Calculated properties

## 4H-SiC, complex formed by a Cl atom occupying a C lattice site and a P atom occupying a C lattice site, polytype 4H, total charge Q = 0, local symmetry Cs
HSE06 at r²SCAN's lattice results
mean P–Si distance (defect P to 4 Si neighbours): 2.122 Å